Simulation summary

formula & symmetry & functional & WGe2–MoGe2 mixing energy (I4/mmm endmembers as reference) [meV per atom] \\
\hline
MoWGe4 & Cmmm & RPA@r²SCAN & 2.173 \\